We ran r²SCAN on yttrium scandium oxide (YSc3O6) (P21/m) and found that its mean electron effective mass is 1.10 electron masses.
We ran r²SCAN on KBa4(BO3)3 (Ama2) and found that its distance to the next valence band is 0.00 eV.
When YbYAl6(BO3)8 (R32) is calculated with r²SCAN shifted to the HSE06 gap, the onset of direct absorption at 1 per μm is 3.99 eV, the calculated onset above band gap is 0.01 eV, the onset of direct absorption at 10 per μm is 4.01 eV, the direct absorption at 589 nm is 0.00 per μm and the efficiency of an ideal solar cell 0.5 μm thick by direct absorption is 0.0 %.
We ran HSE on SrCe3Ti4O12 (Pm) and found that its sizes of the largest moments within atomic spheres (Ce) is 0.96 μB and its sizes of the largest moments within atomic spheres (Ti) is 0.66 μB.
We ran r²SCAN+rVV10 on C9H12Cl2N4 (P-1) and found that its distance to the next valence band is 0.03 eV.
We ran r²SCAN on Ni8RhPt2 intermetallic (C2/m) and found that its states at the Fermi level is 1.10 per eV per atom.
We ran r²SCAN+rVV10 on rubidium sodium gallium arsenide (Rb2NaGaAs2) (Ibam) and found that its band centre from the valence band top (filled shells, As 4s) is -9.53 eV, its electrons per atom (filled shells, As 4p) is 4.3 and its band centre from the valence band top (filled shells, As 4p) is -1.36 eV.
We ran r²SCAN shifted to the HSE06 gap on francium thallium europium fluoride (Fr2TlEuF6) (Fm-3m) and found that its refractive index at long wavelengths is 1.59, its electronic permittivity is 2.54, its refractive index at 589 nm is 1.62, its Abbe number is 22, its onset of direct absorption at 1 per μm is 3.23 eV and its calculated onset above band gap is 0.07 eV.